Calculated properties

crystal & system & method & remark & result \\
\hline
reaction Ir(EtCp)(chd)* → Ir(cyclo[C(CHCH3)CHCHCHCH])(chd)* + H* on Ir(211) & chd: 1,3-cyclohexadiene & r2SCAN+rVV10//rev-vdW-DF2 & the same calculation in rev-vdW-DF2 missed its lab check; an adsorbate's ring lies on the surface, and has nearly left its metal; the saddle is mainly another motion than the bond's breaking & E$_{TS}$ − E$_{IS}$, with the adsorbed reactant as initial state 0.26 eV \\
N$_{2}$H$_{4}$* dissociation to 2 NH$_{2}$* on Mo(321) pre-covered with 7.2 Cl atoms/nm² & surface cell area 1.11 nm² & RPBE//rev-vdW-DF2 & - & E$_{TS}$ − E$_{IS}$, with the adsorbed reactant as initial state 0.70 eV; reverse reaction barrier with respect to separately adsorbed products 3.27 eV; transition-state destabilisation relative to the clean surface, both energies referenced to the gas (positive = less stable) 0.93 eV \\
the reaction Ru(C6H6)(tmm)* → Ru(C6H6)* + tmm* on Ru(0001) precovered with 7.5 CO per nm² & 1.59 nm² cell, tmm: trimethylenemethane & r2SCAN+rVV10//rev-vdW-DF2 & the same calculation in rev-vdW-DF2 missed its lab check on clean surfaces' barriers; the path may rise further; only an estimate, as no saddle converged & E$_{TS}$ − E$_{IS}$, with the adsorbed reactant as initial state 4.13 eV; E$_{a}$,app (from the gas-phase reactant) 1.96 eV \\
elementary step BH$_{2}$OC(CH$_{3}$)(CHC(CH$_{3}$)(O))(ads) → acac(ads) + BH$_{2}$(ads) on the Rh(100) surface & acac: acetylacetonate & optB88-vdW//rev-vdW-DF2 & the same calculation in rev-vdW-DF2 missed its lab check; a lower, chelated state may have been missed; further bonds break past the saddle & E$_{TS}$ − E$_{IS}$, with the adsorbed reactant as initial state 0.84 eV \\
the reaction cyclo[CH2CH2CH2CHCH]* → cyclo[CH2CH2CHCHCH]* + H* on Al-terminated NiAl(100) & - & optB88-vdW//rev-vdW-DF2 & the same calculation in rev-vdW-DF2 missed its lab check & E$_{TS}$ − E$_{IS}$, with the adsorbed reactant as initial state 0.88 eV; E$_{a}$,app (from the gas-phase reactant) -1.00 eV \\
elementary step CH$_{3}$CHCH$_{3}$* → CH$_{3}$CHCH$_{2}$* + H* on the Al/Cu-terminated θ-CuAl$_{2}$(101) surface & - & RPBE//rev-vdW-DF2 & - & E$_{TS}$ − E$_{IS}$, with the adsorbed reactant as initial state 1.49 eV \\
reaction Ni(EtCp)2* → Ni(EtCp)* + (EtCp)* on Ni/Si-terminated NiSi(111) precovered with 5.2 Cl per nm² & surface cell area 1.54 nm² & RPBE//rev-vdW-DF2 & the layer rearranges into a higher form than its reference, and a lower one may exist; the search may have missed a lower arrangement of the layer; a lower path may have been missed; DFT didn't follow the whole path; the saddle is mainly another motion than the bond's breaking; the reactant is unbound in this method, so this means little & E$_{TS}$ − E$_{IS}$, with the adsorbed reactant as initial state 1.54 eV \\
the reaction SiClCH3* → SiCH3* + Cl* on Si-terminated HfSi(210) (axes b < c < a) & - & optB88-vdW//rev-vdW-DF2 & the same calculation in rev-vdW-DF2 missed its lab check; the saddle has no imaginary mode on a rigid slab; the top lies below the separated reactants or products & E$_{TS}$ − E$_{IS}$, with the adsorbed reactant as initial state 0.07 eV \\
the reaction SiH3CH3* → SiH2CH3* + H* on Si-terminated Mo3Si(110) precovered with 5.9 I per nm² & 1.35 nm² cell & rev-vdW-DF2 & this method missed its lab check on clean surfaces' barriers; the layer rearranges into a higher form than its reference, and a lower one may exist; getting through the layer probably has a higher barrier & E$_{TS}$ − E$_{IS}$, with the adsorbed reactant as initial state 0.43 eV; reverse reaction barrier with respect to separately adsorbed products 0.23 eV; E$_{a}$,app (from the gas-phase reactant) 0.21 eV \\
dissociation of adsorbed SiHI into adsorbed SiH and I on the Co/Si-terminated CoSi$_{2}$(110) surface & - & r2SCAN+rVV10//rev-vdW-DF2 & the same calculation in rev-vdW-DF2 missed its lab check & E$_{TS}$ − E$_{IS}$, with the adsorbed reactant as initial state 0.22 eV \\
splitting of chemisorbed CH$_{3}$CH(CH$_{2}$)CH$_{3}$ into adsorbed CH$_{3}$C(CH$_{2}$)CH$_{3}$ and a hydrogen adatom on Al-terminated Ni$_{2}$Al$_{3}$(10-11) & - & optB88-vdW//rev-vdW-DF2 & the same calculation in rev-vdW-DF2 missed its lab check; the barrier may be too low, as DFT didn't follow the whole path & E$_{TS}$ − E$_{IS}$, with the adsorbed reactant as initial state 0.88 eV \\
the reaction Ru(CO)4* → Ru(CO)3* + CO* on Al-terminated RuAl(100) precovered with 14.9 Al per nm² & 1.07 nm² cell & r2SCAN+rVV10//rev-vdW-DF2 & the same calculation in rev-vdW-DF2 missed its lab check on clean surfaces' barriers; the layer is metastable & E$_{TS}$ − E$_{IS}$, with the adsorbed reactant as initial state 0.04 eV; E$_{a}$,app (from the gas-phase reactant) -3.79 eV \\